Computed values

When Y8Mg2In [C2/m] is calculated with DFT (r2SCAN), the log moment slope with log volume is 4.01 and the hydrostatic bulk modulus is 44.0 GPa.
When CsCl-type GdAl is calculated with DFT (r2SCAN), the log moment slope with log volume is 0.08 and the hydrostatic bulk modulus is 62.7 GPa.
We ran DFT (r2SCAN) on Ti5VSb2 [P-4m2] and found that its log moment slope with log volume is 1.85 and its hydrostatic bulk modulus is 123 GPa.
We ran r2SCAN+rVV10 on HfVTe4 [P2/m] and found that its log moment slope with log volume is 0.28 and its hydrostatic bulk modulus is 30.0 GPa.
We ran DFT (r2SCAN) on Ag3ScF7 [Cm] and found that its log moment slope with log volume is 0.01 and its hydrostatic bulk modulus is 59.8 GPa.
When VPd6Al [P4/mmm] is calculated with DFT (r2SCAN), the log moment slope with log volume is 1.93 and the hydrostatic bulk modulus is 186 GPa.
When Sc12Co6In [Im-3] is calculated with DFT (r2SCAN), the log moment slope with log volume is 4.54 and the hydrostatic bulk modulus is 73.6 GPa.
When Mn4PdS8 [C2/m] is calculated with DFT (r2SCAN), the log moment slope with log volume is 0.48 and the hydrostatic bulk modulus is 53.3 GPa.
When FePd2Cu [I4/mmm] is calculated with DFT (r2SCAN), the log moment slope with log volume is 0.20 and the hydrostatic bulk modulus is 179 GPa.
We ran DFT (r2SCAN) on TiFeCoSi [F-43m] and found that its log moment slope with log volume is 2.31 and its hydrostatic bulk modulus is 209 GPa.
When MnFeRu2 [P4/mmm] is calculated with DFT (r2SCAN), the log moment slope with log volume is 0.79 and the hydrostatic bulk modulus is 217 GPa.
When AgCuSbS4 [Imma] is calculated with DFT (r2SCAN), the log moment slope with log volume is -0.13 and the hydrostatic bulk modulus is 64.2 GPa.